{"compound": "hexagonal hafnium rhenium silicide HfReSi", "space_group": "#189", "system": "(10-11) surface", "method": "r2SCAN meta-GGA", "surface energy γ [J m-2]": 3.0}
{"compound": "ScZr11N16", "space_group": "Pm", "method": "r2SCAN meta-GGA", "computed band-gap energy [eV]": 0.0}
{"compound": "chalcopyrite ZnSnSb₂", "method": "HSE06+D3", "computed band-gap energy [eV]": 0.8, "measured": "band gap = 0.4 eV (chalcopyrite, 298 K)"}
{"compound": "monoclinic NaHf₅Ti₂Si₇Te₇", "space_group": "#15", "system": "(010) surface", "method": "r2SCAN meta-GGA", "r2SCAN E_ad(H₂O) [eV]": -0.69}
{"compound": "cubic terbium cadmium telluride Tb₂CdTe₄", "space_group": "#227", "method": "r2SCAN+rVV10", "volume [Å³ per atom]": 35}
{"compound": "monoclinic barium thorium nitride BaTh₅N₆", "space_group": "#12", "method": "r2SCAN meta-GGA", "shear modulus [GPa]": 77, "modulus of elasticity in tension [GPa]": 198}
{"compound": "trigonal K₆MgTa₂(PO₄)₆", "space_group": "#147", "system": "(0001) surface", "method": "r2SCAN+rVV10", "ionization energy (IE) calculated with a semilocal XC functional [eV]": 5.51, "electron affinity χ from a semilocal functional [eV]": 1.41}
{"compound": "Ti2ZnO", "space_group": "Cmcm", "method": "r2SCAN meta-GGA", "volume [Å³ per atom]": 13}